## Y2MgRu2 in Immm
DFT (r2SCAN) results
formation energy: -0.3 eV atom⁻¹

## NbCBr in Pmmn
r2SCAN+D4 results
cell volume per atom: 21 Å3/atom